Simulation summary

sodium magnesium rhodium hydride (NaMg2RhH8) (space group No. 164)
functional: DFT (r2SCAN)
cell volume per atom: 10 Å³/atom